Computed values

| compound | case | theory | net Bader charge on the adsorbate [e] | work function change on adsorption [eV] | highest harmonic wavenumber of the adsorbate [cm-1] |
|---|---|---|---|---|---|
| atomic hydrogen on the (211) surface of rhodium precovered with 1.7 ethylcyclopentadienyl groups per square nanometer | slab area 1.78 × 10⁻¹⁴ cm² per cell | rev-vdW-DF2 | -0.16 | -0.01 | 1293 |